Computed values

Calculations on the reaction [C11H19O2]* + Ru(tmm)(CO)3 → [C11H19O2]Ru(tmm)(CO)2* + CO (Ru(tmm)(CO)3 = tricarbonyl(trimethylenemethane)ruthenium) at a full inhibitor layer of 2,2,6,6-tetramethyl-3,5-heptanedione (enol) (bound by Hthd → C11H19O2* + ½ H2; 1.7 per nm²) on TiN (100), bare (cell footprint 1.78 nm², gas pressure set to 10 Pa) with transition-state theory on r2SCAN+rVV10 (remark: not checked against measurements; from a constrained structure, not a true saddle; the final products' energy is unknown; with estimated vibrations) yield a log10 of the site-normalised net rate (s⁻¹) at 150 °C, parallel reactions not considered of -48.1, a log10 of the site-normalised net rate (s⁻¹) at 250 °C, parallel reactions not considered of -39.3 and a log10 of the site-normalised net rate (s⁻¹) at 350 °C, parallel reactions not considered of -33.4. With transition-state theory on rev-vdW-DF2//r2SCAN+rVV10, we obtain for the reaction Mo(CO)6 → Mo(CO)5* + CO at a full inhibitor layer of octylphosphonic acid (bound by OctPO3H2 + NH2* → PC8H18O3* + NH3; 4.3 per nm²) on amorphous Si3N4 film surface with NH2 and NH site densities of 4.3 and 4.3 nm⁻², respectively (cell footprint 1.16 nm², gas pressure set to 10 Pa) (remark: not checked against measurements; from a constrained structure, not a true saddle; its edge-sharing tetrahedra may be unusually reactive; one patch of a glass that a learned potential made; other bonds change too; the final products' energy is unknown; the slab has a lower form; with estimated vibrations) a log10 of the site-normalised net rate (s⁻¹) at 150 °C, parallel reactions not considered of -103.0, a log10 of the site-normalised net rate (s⁻¹) at 250 °C, parallel reactions not considered of -83.4 and a log10 of the site-normalised net rate (s⁻¹) at 350 °C, parallel reactions not considered of -70.1. With transition-state theory on optB88-vdW//r2SCAN+rVV10, we obtain for the reaction Hf(NMe2)4 → C8H23HfN4* + H* (by C-H scission; Hf(NMe2)4 = tetrakis(dimethylamido)hafnium) at a full inhibitor layer of acetic acid (bound by AcOH → C2H3O2* + H*; 3.2 per nm²), less one molecule per cell, on clean C54-TiSi2(001) surface (cell footprint 1.57 nm², gas pressure set to 10 Pa) (remark: not checked against measurements; assumes that the H is carried off; the slab has a lower form; with estimated vibrations) a log10 of the site-normalised net rate (s⁻¹) at 150 °C, parallel reactions not considered of -5.4, a log10 of the site-normalised net rate (s⁻¹) at 250 °C, parallel reactions not considered of -1.9 and a log10 of the site-normalised net rate (s⁻¹) at 350 °C, parallel reactions not considered of -1.7. Calculations on the reaction [C3H4F3S]* + HfCl4 → Cl* + [C3H4F3S]HfCl3 at a full inhibitor layer of CF3C2H4SH (bound by CF3C2H4SH + OH* → C3H4SF3* + H2O; 3.3 per nm²) on amorphous HfO2 film surface with an areal OH density of 6.7/nm² (cell footprint 1.19 nm², gas pressure set to 10 Pa) with transition-state theory on ωB97M-V//r2SCAN+rVV10 (remark: not checked against measurements; from a constrained structure, not a true saddle; in the adsorbed product the ligand only bridges to the surface; one patch of a glass that a learned potential made; the constraint may raise the top; the products lie above the transition state; the separated products may be too high; with estimated vibrations) yield a log10 of the site-normalised net rate (s⁻¹) at 150 °C, parallel reactions not considered of 0.7, a log10 of the site-normalised net rate (s⁻¹) at 250 °C, parallel reactions not considered of 3.4 and a log10 of the site-normalised net rate (s⁻¹) at 350 °C, parallel reactions not considered of 3.3. Calculations on the reaction SiH2I2 → SiH2I* + I* at a full inhibitor layer of butanethiol (bound by BuSH → C4H9S* + ½ H2; 6.1 per nm²), less one molecule per cell, on bare (110) face of tungsten (cell footprint 1.48 nm², gas pressure set to 10 Pa) with transition-state theory on r2SCAN+rVV10 (remark: not checked against measurements; a product has no bond to the surface, and might desorb; from a constrained structure, not a true saddle; other bonds change too; the inhibitors move aside, over an unknown barrier; the reference layer relaxed to a lower form; the top may be a constrained point on the way into the layer; with estimated vibrations) yield a log10 of the site-normalised net rate (s⁻¹) at 250 °C, parallel reactions not considered of -2.0, a log10 of the site-normalised net rate (s⁻¹) at 400 °C, parallel reactions not considered of -1.7 and a log10 of the site-normalised net rate (s⁻¹) at 550 °C, parallel reactions not considered of -1.5. With transition-state theory on rev-vdW-DF2//r2SCAN+rVV10, we obtain for the reaction Hf(NMe2)4 → C8H23HfN4* + H* (by C-H scission; Hf(NMe2)4 = tetrakis(dimethylamido)hafnium) at a full inhibitor layer of butanethiol (bound by BuSH → C4H9S* + H*; 4.4 per nm²), less one molecule per cell, on clean NiSi(010) (Pnma setting, b the shortest axis) (cell footprint 1.13 nm², gas pressure set to 10 Pa) (remark: not checked against measurements; a product has no bond to the surface, and might desorb; assumes that the H is carried off; crowded by its periodic images; the inhibitors move aside, over an unknown barrier; the reference layer relaxed to a lower form; the slab has a lower form; with estimated vibrations) a log10 of the site-normalised net rate (s⁻¹) at 150 °C, parallel reactions not considered of -24.8, a log10 of the site-normalised net rate (s⁻¹) at 250 °C, parallel reactions not considered of -21.7 and a log10 of the site-normalised net rate (s⁻¹) at 350 °C, parallel reactions not considered of -19.5. Calculations on the reaction [C6H6N]* + MoF6 → F* + [C6H6N]MoF5* at a full inhibitor layer of aniline (bound by aniline → C6H6N* + ½ H2; 2.6 per nm²) on bare (110) face of molybdenum (cell footprint 1.54 nm², gas pressure set to 10 Pa) with transition-state theory on optB88-vdW//r2SCAN+rVV10 (remark: not checked against measurements; each molecule is taken to wait as the bound ion; the adsorbed precursor is ionized, so this holds only at about one per cell; the product can fall back, so it assumes a further step that takes 1 s; with estimated vibrations) yield a log10 of the site-normalised net rate (s⁻¹) at 250 °C, parallel reactions not considered of -4.7, a log10 of the site-normalised net rate (s⁻¹) at 400 °C, parallel reactions not considered of -3.9 and a log10 of the site-normalised net rate (s⁻¹) at 550 °C, parallel reactions not considered of -3.7. With transition-state theory on r2SCAN+rVV10, we obtain for the reaction O-[C3H9Si]* + Ir(MeCp)(chd) → O-Ir(chd)* + [C3H9Si]MeCp (Ir(MeCp)(chd) = (1,3-cyclohexadiene)(methylcyclopentadienyl)iridium) at a full inhibitor layer of (dimethylamino)trimethylsilane (bound by SiMe3(NMe2) + H* → SiC3H9* + C2H7N; 0.7 per nm²) on methylated a-SiO2 (SiOCH model) with 2.8 Si-CH3 and 1.4 OH per nm² (cell footprint 1.45 nm², gas pressure set to 10 Pa) (remark: not checked against measurements; a higher saddle may lie on the way; one patch of a glass that a learned potential made; the slab may have a lower form; with estimated vibrations) a log10 of the site-normalised net rate (s⁻¹) at 150 °C, parallel reactions not considered of -34.1, a log10 of the site-normalised net rate (s⁻¹) at 250 °C, parallel reactions not considered of -27.8 and a log10 of the site-normalised net rate (s⁻¹) at 350 °C, parallel reactions not considered of -23.5. Calculations on the reaction [C6H5N]H* + Cu(hfac)2 → [C6H5N]Cu(hfac)* + Hhfac (Cu(hfac)2 = bis(hexafluoroacetylacetonato)copper) at a full inhibitor layer of aniline (bound by aniline → C6H6N* + ½ H2; 5.4 per nm²) on bare Cu(111) (1.48 nm² cell, gas at 10 Pa) with transition-state theory on optB88-vdW//r2SCAN+rVV10 (remark: not checked against measurements; a lower path may exist; crowded by its periodic images; from a constrained structure, not a true saddle; the final products' energy is unknown; with estimated vibrations) yield a log10 of the site-normalised net rate (s⁻¹) at 150 °C, parallel reactions not considered of -61.0, a log10 of the site-normalised net rate (s⁻¹) at 250 °C, parallel reactions not considered of -48.8 and a log10 of the site-normalised net rate (s⁻¹) at 350 °C, parallel reactions not considered of -41.1. Calculations on the reaction Si-H* + Ru(dmbd)(CO)3 → Si-Ru(CO)3(dmbd·H)* (Ru(dmbd)(CO)3 = tricarbonyl(2,3-dimethylbutadiene)ruthenium) on Si(100)-(2×1), with one NH2 and one H on each dimer, and every NH2 on the same side of the row (1.18 nm² cell, gas at 10 Pa) with transition-state theory on r2SCAN+rVV10 (remark: this method missed its lab check on sticking probabilities; the product can fall back, so it assumes a further step that takes 1 s; the saddle may be that of another motion; with estimated vibrations) yield a log10 of the site-normalised net rate (s⁻¹) at 150 °C, parallel reactions not considered of -14.1, a log10 of the site-normalised net rate (s⁻¹) at 250 °C, parallel reactions not considered of -13.1, a log10 of the site-normalised net rate (s⁻¹) at 350 °C, parallel reactions not considered of -13.3 and a log10 of the site-normalised net rate (s⁻¹) at 450 °C, parallel reactions not considered of -13.5. Calculations on the reaction Si(OH)(OtBu)3 → C12H27O4Si* + H* (by O-H scission; Si(OH)(OtBu)3 = tris(tert-butoxy)(hydroxy)silane) at a full inhibitor layer of aniline (bound by aniline → C6H6N* + ½ H2; 1.9 per nm²) on bare (0001) face of ruthenium (cell footprint 1.57 nm², gas pressure set to 10 Pa) with transition-state theory on optB88-vdW//r2SCAN+rVV10 (remark: not checked against measurements; assumes that the H is carried off; with estimated vibrations) yield a log10 of the site-normalised net rate (s⁻¹) at 150 °C, parallel reactions not considered of 4.2, a log10 of the site-normalised net rate (s⁻¹) at 250 °C, parallel reactions not considered of 4.2 and a log10 of the site-normalised net rate (s⁻¹) at 350 °C, parallel reactions not considered of 4.1. Calculations on the reaction Ru(EtCp)(NC4H4) → Ru(EtCp)* + NC4H4* (Ru(EtCp)(NC4H4) = (ethylcyclopentadienyl)(pyrrolyl)ruthenium) on bare cubic TaN(100), distorted (1.54 nm² cell, gas at 10 Pa) with transition-state theory on r2SCAN+rVV10 (remark: this method missed its lab check on sticking probabilities; a higher saddle may lie on the way; a structure isn't fully relaxed; the adsorbed molecule has a nearly broken bond; the ideal slab's distortion is peculiar to this cell; the product can fall back, so it assumes a further step that takes 1 s) yield a log10 of the site-normalised net rate (s⁻¹) at 150 °C, parallel reactions not considered of 3.9, a log10 of the site-normalised net rate (s⁻¹) at 250 °C, parallel reactions not considered of 3.3, a log10 of the site-normalised net rate (s⁻¹) at 350 °C, parallel reactions not considered of 2.8 and a log10 of the site-normalised net rate (s⁻¹) at 450 °C, parallel reactions not considered of 2.4.